First-principles data

amorphous Ga-Zn-O with Ga:Zn = 1:5, Zn atom (neighbours O at 1.90, 1.93, 1.99 and 2.00 Å; nearest metal Zn at 2.74 Å; 4.1 Å from the defect) at an O vacancy holding one H (charge 0; as H on metal; the missing O was bonded to 1 Ga and 3 Zn; nearest metals Ga at 1.7 Å, Zn at 2.0 Å, Zn at 2.0 Å, Zn at 2.2 Å and Zn at 3.1 Å) by LAK on r2SCAN geometries (remark: a learned potential made the glass; this form is never the stable one in HSE06) => s-orbital spin population in the atom's PAW sphere 0.003 electrons, np↑ − np↓ within the atomic PAW sphere 0.003 electrons, d-projected spin population within the atomic PAW sphere 0.002 electrons